{"compound": "Ca3Ga8", "space_group": "Immm", "method": "r2SCAN", "solar absorptance of a flat surface [%]": 43, "Q_LSP (−ε′/ε″) at 633 nm": 0.00, "633 nm reflectivity [%]": 57, "luminous transmittance in daylight (10 nm film) [%]": 18}